DFT results

HSE06 predicts that P substituting for S (site 2 of 4) in Cd8S4SeTe3 in Pm (1 in 8) has a computed largest gap near E_F of 0.993 eV and a computed energy separation between the highest filled and lowest empty states of 0.000 eV.
r2SCAN gives the (001) surface of Ti2TaCo3 in Imma (11.8 Å film) a surface energy of 2.53 J/m^2.